WN (Fm-3m): theory against experiment

Lattice constant a: expt.: 4.12 Å (cubic, powder X-ray diffraction) | calculated: LDA 4.285 Å; PBE 4.358 Å; r2SCAN 4.343 Å; PBEsol 4.311 Å